First-principles data

According to ωB97M-V//ωB97X-D3(BJ), formation of the GeH⁻ product ion from gas-phase GeH(CF$_3$)⁻ by CF$_3$ loss (remark: not checked against measurements) has a 0 K dissociation energy of 3.35 eV.
At the ωB97M-V//ωB97X-D3(BJ) level, the gas-phase dissociation ZrF(NMe2)2⁻ → Zr(NMe2)2 + F⁻ (remark: not checked against measurements; a ground state's spin is unsure; spin-contaminated) shows a 0 K dissociation energy of 3.86 eV.
At the ωB97M-V//ωB97X-D3(BJ) level, the gas-phase fragmentation pathway [GaO]⁺ → [O]⁺ + Ga (remark: not checked against measurements) shows a 0 K dissociation energy of 8.01 eV.
At the ωB97M-V//ωB97X-D3(BJ) level, the gas-phase reaction AsCl$_2$⁻ → AsCl + Cl⁻ (remark: not checked against measurements; a ground state's spin is unsure) shows a 0 K dissociation energy of 1.35 eV.
According to ωB97M-V//ωB97X-D3(BJ), the gas-phase dissociation BH2(NH3)⁺ → BH2⁺ + NH3 (remark: not checked against measurements) has a 0 K dissociation energy of 3.91 eV.
According to ωB97M-V//ωB97X-D3(BJ), gas-phase fragmentation of the RuOF4⁻ anion to RuF4⁻ and atomic oxygen (remark: not checked against measurements; unsure, as CCSD(T) disagrees; a ground state's spin is unsure) has a 0 K dissociation energy of 3.15 eV.
According to ωB97M-V//ωB97X-D3(BJ), the gas-phase fragmentation pathway [IF]⁺ → [F]⁺ + I (remark: not checked against measurements) has a 0 K dissociation energy of 9.69 eV.
According to ωB97M-V//ωB97X-D3(BJ), the gas-phase dissociation ReCl⁺ → Re⁺ + Cl (remark: not checked against measurements; unsure, as CCSD(T) disagrees; includes a large, rough spin-orbit shift) has a 0 K dissociation energy of 3.21 eV.
According to ωB97M-V//ωB97X-D3(BJ), the gas-phase F-loss channel [HfF$_3$]⁺ → [HfF$_2$]⁺ + F (remark: not checked against measurements) has a 0 K dissociation energy of 6.36 eV.
At the ωB97M-V//ωB97X-D3(BJ) level, the gas-phase dissociation WOCl4(OMe2)⁻ → WCl4(OMe2)⁻ + O (remark: not checked against measurements) shows a 0 K dissociation energy of 7.16 eV.
At the ωB97M-V//ωB97X-D3(BJ) level, the reaction SiF(NCO)⁺(g) → SiF⁺(g) + NCO(g) (remark: not checked against measurements) shows a 0 K dissociation energy of 2.31 eV.
At the ωB97M-V//ωB97X-D3(BJ) level, the gas-phase dissociation SnCl3(NH2)⁺ → SnCl2(NH2) + Cl⁺ (remark: not checked against measurements) shows a 0 K dissociation energy of 6.89 eV.
According to ωB97M-V//ωB97X-D3(BJ), the gas-phase dissociation SiF(OMe)3⁺ → SiF(OMe)2 + OCH3⁺ (rearranged) (remark: not checked against measurements) has a 0 K dissociation energy of 2.51 eV.
According to ωB97M-V//ωB97X-D3(BJ), the gas-phase dissociation W(O)Me2⁻ → W(O)Me⁻ + CH3 (remark: not checked against measurements) has a 0 K dissociation energy of 3.02 eV.
According to ωB97M-V//ωB97X-D3(BJ), the gas-phase dissociation Ir(NH3)⁻ (in loosely held pieces) → Ir⁻ + NH3 (remark: not checked against measurements) has a 0 K dissociation energy of 0.29 eV.
At the ωB97M-V//ωB97X-D3(BJ) level, the gas-phase dissociation TiF2(NH2)⁺ → TiF(NH2) + F⁺ (remark: not checked against measurements) shows a 0 K dissociation energy of 15.67 eV.
At the ωB97M-V//ωB97X-D3(BJ) level, the gas-phase dissociation AlMe2(AsH3)⁺ → AlMe2⁺ + AsH3 (remark: not checked against measurements) shows a 0 K dissociation energy of 1.09 eV.
At the ωB97M-V//ωB97X-D3(BJ) level, the gas-phase dissociation Mo(allyl)2⁺ → Mo(allyl) + allyl⁺ (remark: not checked against measurements) shows a 0 K dissociation energy of 5.00 eV.
According to ωB97M-V//ωB97X-D3(BJ), the gas-phase fragmentation of SnCl(NH$_2$)$_3$⁺ to Cl⁺ and neutral Sn(NH$_2$)$_3$ (remark: not checked against measurements) has a 0 K dissociation energy of 8.07 eV.
According to ωB97M-V//ωB97X-D3(BJ), the gas-phase dissociation GaMe2(NMe3)⁺ → GaMe(NMe3)⁺ + CH3 (remark: not checked against measurements) has a 0 K dissociation energy of 3.36 eV.
According to ωB97M-V//ωB97X-D3(BJ), the gas-phase dissociation AsH2(OEt)⁺ → AsH2⁺ + OEt (remark: not checked against measurements; a structure keeps a stray imaginary mode) has a 0 K dissociation energy of 3.02 eV.
At the ωB97M-V//ωB97X-D3(BJ) level, the gas-phase dissociation ZrCl(OEt)⁻ → Zr(OEt)⁻ + Cl (remark: not checked against measurements) shows a 0 K dissociation energy of 5.87 eV.
At the ωB97M-V//ωB97X-D3(BJ) level, the gas-phase dissociation GaCl2(dmp)⁻ (rearranged) → GaCl2⁻ + dmp (dmp: 3-dimethylaminopropyl) (remark: not checked against measurements) shows a 0 K dissociation energy of 1.18 eV.
According to ωB97M-V//ωB97X-D3(BJ), the gas-phase dissociation CpH⁺ → C5H5⁺ (SMILES [C]1=CCC=C1) + H (parent molecule: cyclopentadiene) (remark: not checked against measurements) has a 0 K dissociation energy of 4.66 eV.